DFT results

Task: estimate the LAK result for ScCoIr₂B₂ [Cccm, No. 66] (remark: doubtful: it includes the strain energy of another functional's geometry).
Answer: energy of mixing from ScIr3B2 and ScCo3B2 in the P6/mmm structure -31.26 meV/atom